DFT results

NbCr<sub>2</sub>C<sub>2</sub>N (space group Amm2) by r²SCAN → volume 9.2 A^3/atom
HfTi<sub>2</sub>Ru (space group P4/mmm) by TM → E<sub>f</sub> -0.34 eV/atom